Calculated properties

C14H20CoCuN4O12 [P-1] by r²SCAN+rVV10 → theoretical dE_g^dir/d ln V 3.45 eV, d ln μ/d ln V of the magnetic moment μ -0.02, K 21.9 GPa
V₂Nb₂C₃ [C2/m, no. 12] by r2SCAN → absorptive part of the interband relative permittivity at 0.5 eV 57, absorptive part of the interband relative permittivity at 0.75 eV 35, absorptive part of the interband relative permittivity at 1 eV 28, absorptive part of the interband relative permittivity at 1.25 eV 25, absorptive part of the interband relative permittivity at 1.5 eV 24, absorptive part of the interband relative permittivity at 2 eV 23
PdTa₂Se₄S₂ [C2/m, no. 12] by r²SCAN+rVV10 → L* 66, CIELAB red-green coordinate a* 0.00, yellowness (b*) -2, metric chroma C*ab 2
Pd₂Nb₃ [I4/mmm, no. 139] by r2SCAN → E_form -0.26 eV atom⁻¹
Co₅NiTe₁₂ [C2/m, no. 12] by r²SCAN+rVV10 → E_form -0.18 eV atom⁻¹
LaSnGe [Cmcm] by r2SCAN → 5d-projected local density of states at the Fermi level per eV per lanthanum atom 0.75, 4f-projected local density of states at the Fermi level per eV per lanthanum atom 0.11, 5s-projected local density of states at the Fermi level per eV per tin atom 0.069, 5p-projected local density of states at the Fermi level per eV per tin atom 0.57, 4s-projected local density of states at the Fermi level per eV per germanium atom 0.038, 4p-projected local density of states at the Fermi level per eV per germanium atom 0.27
C₁₄H₁₀BrMnN₂O₃S [P-1, no. 2] by r²SCAN+SOC → spin splitting ΔEVB 0.00 meV, valence-band linear Rashba/Dresselhaus spin-splitting coefficient 0.00 eV Å, conduction-electron spin splitting 0.00 meV, CB spin-splitting coefficient α 0.00 eV Å
GaPdSr₄ [C2/c, no. 15] by r2SCAN → total magnetic moment per atom 0.09 μ_B/atom